crystal  case  functional  remark  adsorption energy before reaction (negative if bound) [eV]  reaction energy (from the separated reactants to the product) [eV]
clean InAs(001)-β2(2×4)  reaction In(CH3)3(g) → In(CH3)2* + CH3* (dissociative adsorption; In(CH3)2 goes to the As atom and CH3 to the In atom) at a threefold atom at the trench's edge and the dimer atom that it bears (bare In and bare As), 2.96 nm² slab cell  r2SCAN+rVV10  not checked against measurements  -0.80  -1.32